Computed values

Compound & Symmetry & System & Functional & Result \\
\hline
monoclinic Pt2Ag(001) surface & P21/m, no. 11 & 8.3 Å thick layer & HISS+SOC & calculated energy gap 0.0 eV \\
tetragonal MgTaRh2(100) surface & I4/mmm, no. 139 & 8.4 Å thick layer & PBEsol & specific surface energy 2.1 J/m² \\